Calculated properties

## C30H36Br2N2O4 (P-1, #2), at 0.5 GPa
r²SCAN+D4 results
remark: doubtful: the cell isn't fully relaxed
direction-averaged hole mass m_h (harmonic mean): 2.979 m_e

## Rb2MnBr4 (Fmmm), -1% uniaxial strain along [001]
DFT (r2SCAN) results
magnetic moment: 0.0 μB/atom